Computed values

| crystal | space group | theory | electronic permittivity | ionic permittivity | refractive index | birefringence | reflectance below the gap | electronic polarisability [Å³ per formula unit] |
|---|---|---|---|---|---|---|---|---|
| RbOH | Cmc21 | r²SCAN | 2.47 | 6.08 | 1.57 | 0.006 | 0.050 | 3.71 |